Task: estimate the PW6B95-D3(BJ)//ωB97X-D3(BJ) result for gaseous Ir(C2H5)Cl2 (remark: a species has a lower, rearranged form; strong spin-orbit coupling is left out).
Answer: energy of the singlet state with respect to the triplet state 3.8 kJ/mol

Task: estimate the ωB97M-V//ωB97X-D3(BJ) result for gaseous Ni(HCOO)Cp (remark: the singlet is spin-contaminated, so the true gap may be twice this).
Answer: energy of the singlet state with respect to the triplet state 29.6 kJ/mol

Task: estimate the PW6B95-D3(BJ)//ωB97X-D3(BJ) result for gaseous Co(HCOO)(CO)2 (remark: the singlet is spin-contaminated, so the true gap may be twice this).
Answer: energy of the singlet state with respect to the triplet state 21.9 kJ/mol

Q: What does ωB97M-V//ωB97X-D3(BJ) give for gaseous PtClF5 (remark: the singlet is spin-contaminated, so the true gap may be twice this; strong spin-orbit coupling is left out)?
A: The energy of the singlet state with respect to the triplet state is 7.4 kJ/mol.

Task: estimate the PBE0-D3(BJ)//ωB97X-D3(BJ) result for gaseous Ni(NH2NH)Cl (remark: a ground state's spin is unsure).
Answer: energy of the singlet state with respect to the triplet state 7.5 kJ/mol

Task: estimate the ωB97M-V//ωB97X-D3(BJ) result for gaseous RuO(C2H5)Cp(CO) (remark: the singlet is spin-contaminated, so the true gap may be twice this).
Answer: energy of the singlet state with respect to the triplet state 10.6 kJ/mol

Q: What does PW6B95-D3(BJ)//ωB97X-D3(BJ) give for gaseous Mo(NH2O)(OH)Cl2 (remark: the singlet is spin-contaminated, so the true gap may be twice this)?
A: The energy of the singlet state with respect to the triplet state is 32.3 kJ/mol.

Task: estimate the PBE0-D3(BJ)//ωB97X-D3(BJ) result for gaseous MoF4 (remark: the singlet is spin-contaminated, so the true gap may be twice this).
Answer: energy of the singlet state with respect to the triplet state 41.0 kJ/mol